First-principles data

## Ta5Au (No. 65)
r²SCAN results
mean Bader basin volume (Ta): 17.0 Å³
mean Bader basin volume (Au): 21.7 Å³

## CsPuHCl6 (No. 1)
r2SCAN+U results
mean Bader basin volume (Cs): 39.3 Å³
mean Bader basin volume (Pu): 18.4 Å³
mean Bader basin volume (H): 3.1 Å³
mean Bader basin volume (Cl): 34.4 Å³